First-principles data

Co2RhAl3 (P4/mmm, #123) was studied in DFT (PBE), where its average DOS within approximately ±0.2 eV of the Fermi level equals 0.391 states/eV per atom, its spin polarization around the Fermi energy equals 31.56 %, its maximum spin magnetic moment on a single atom equals 0.208 Bohr magnetons, its orientationally averaged unscreened plasma frequency equals 3.776 eV, its ω_p (basal plane) equals 3.996 eV and its Drude ħω_p (c-axis component) equals 3.294 eV. Within DFT (r2SCAN), PbSi3C2Ge2 (P3m1, #156) is found to have an average DOS within approximately ±0.2 eV of the Fermi level of 0.148 states/eV per atom. Within DFT (PBE), Pb4SeS3 (Pm-3m, #221) is found to have a cell volume per atom of 27.9 Å^3/atom. Experimentally, SiO2 (P3121) has a band gap of 9.0 eV (quartz, approximate). α-quartz SiO2 (P3121) was studied in GW (G0W0 from PBE), where its calculated band gap equals 8.83 eV. HfTiO4 (P4/mmm, #123) was studied in PBE0, where its calculated minimum direct band gap equals 3.722 eV. L12 PtCu3 was studied in MS2, where its cell volume per atom equals 12.2 Å^3/atom. When MgTe (P63mc) is measured, the density is 3.86 g/cm³ (wurtzite, calculated (X-ray) density) and a = 4.53, c = 7.35 Å (wurtzite). wurtzite MgTe (P63mc, #186) was studied in DFT (PBEsol), where its theoretical density equals 3.775 g/cm^3, its mean nearest-neighbour distance equals 2.788 angstrom, its lattice parameter a equals 4.562 angstrom, its cell parameter along the c axis equals 7.413 angstrom and its shortest interatomic distance involving Mg equals 2.788 angstrom. A sheet of CdSe was studied in DFT (LDA) (remark: doubtful), where its electron affinity χ equals 4.96 eV. PbZnTiO4 (I4mm, #107) was studied in rev-vdW-DF2, where its calculated band gap equals 0.28 eV. MgZnW2O8 (P2) (at 8 GPa) was studied in B3LYP, where its calculated band gap equals 4.74 eV. WNbS2Se2 (P3m1) was studied in GFN1-xTB (tight binding) (remark: without LO-TO splitting), where its highest Γ-point phonon frequency equals 408 1/cm. Within MS2, a sheet of Bi2Te2Se (+1% biaxial strain in its plane) (remark: doubtful) is found to have an IP of 6.10 eV. Within PBE+D3(BJ), Ga8Te3Se3S2 (P3m1, #156) is found to have a cell volume per atom of 25.7 Å^3/atom. Experimentally, unstrained InGaO3 (β-Ga2O3 type, C2/m) has a band gap of 3.3 eV (approximate). Within vdW-DF-C09, InGaO3 (Cm, #8) (uniaxial [010] strain of +1.5%) is found to have a calculated band gap of 1.39 eV. Al2AsSb (P3m1) (+2% uniaxial strain along [0001]) was studied in PBE+D3(BJ), where its harmonic mean of the directional hole effective masses equals 0.219 m_0, its strain energy E_s equals 3.741 meV per atom and its applied uniaxial stress (σ > 0 for tension) equals 2.321 GPa. Within DFT (PBE), CdZn4O5 (R3m, #160) (remark: doubtful: the gap is so narrow that the bands may be inverted) is found to have a harmonic mean of the directional hole effective masses of 0.310 m_0. Ga4ScAlN6 (Cm, #8) (uniaxial [001] strain of -3.6%) was studied in DFT (LDA), where its calculated minimum direct band gap equals 2.429 eV. Nb3WCo12 (P4/mmm, #123) was studied in PET-OMat-S (machine-learned potential), where its elastic stiffness coefficient c44 equals 155.6 GPa. A freestanding sheet of SnGeO4 was studied in hybrid DFT (HSE06), where its calculated band gap equals 4.68 eV. TaNbO4 (Cmmm, #65) was studied in DFT (LDA) (remark: doubtful: it includes the strain energy of another functional's geometry), where its heat of formation equals -2.94 eV atom⁻¹. InB2N3 (P63/mcm) was studied in DFT (LDA) (remark: doubtful: it includes the strain energy of another functional's geometry), where its heat of formation equals -0.76 eV atom⁻¹. HfTiV2O8 (Imm2, #44) (biaxially strained by +1.6% in the (001) plane, cell otherwise fixed) was studied in hybrid DFT (HSE06), where its net magnetic moment μ equals 0.17 μB/atom. Within DFT (PBE), AgCo2Ni (I4/mmm, #139) is found to have a heat of formation of 0.32 eV atom⁻¹. Sr5Ag4Al (P4/mmm, #123) was studied in SevenNet-l3i5 (machine-learned potential), where its polycrystalline shear modulus in the Voigt-Reuss-Hill approximation equals 13.44 GPa, its Young's modulus E in the Hill approximation equals 34.03 GPa, its elastic stiffness coefficient c11 equals 42.17 GPa, its elastic stiffness coefficient c12 equals 13.80 GPa, its elastic stiffness coefficient c13 equals 15.69 GPa and its elastic stiffness coefficient c33 equals 44.13 GPa. When K2PtBr6 (Fm-3m) is measured, a = 10.38 Å (K2PtCl6 type (J1_1)) and the density is 4.66 g/cm³. vacancy-ordered double perovskite K2PtBr6 (Fm-3m) was studied in DFT (PBE), where its lattice parameter a equals 10.57 angstrom, its theoretical density equals 4.235 g/cm^3 and its mean nearest-neighbour distance equals 2.776 angstrom. Within DFT (PBE), TaIr3O8 (Cmmm, #65) (uniaxial [001] strain of -2.25%) is found to have a cell volume per atom of 11.3 Å^3/atom. InGaN2 (P3m1, #156) was studied in DFT (LDA), where its effective mass of electrons equals 0.05 m_0. A sheet of AgBiCl4 was studied in hybrid DFT (HSE06), where its IP equals 7.24 eV. Ti2Ta2NbVC6 (Amm2, #38) (uniaxial strain ∥ [001]: -4.5%, transverse dimensions constant) was studied in DFT (LDA), where its calculated band gap equals 0.00 eV. Within WC, WMoO6 (P21, #4) ((001) biaxial strain, ε = +2.4%) is found to have a calculated minimum direct band gap of 1.090 eV. Within DFT (LDA), PbRuO4 (Cmmm, #65) (under 4 GPa pressure) is found to have an average DOS within approximately ±0.4 eV of the Fermi level of 0.593 states/eV per atom and a maximum spin magnetic moment on a single atom of 0.859 Bohr magnetons. Ni2PbSnO7 (Ima2, #46) was studied in PBE+U, where its net magnetic moment μ equals 0.18 μB/atom.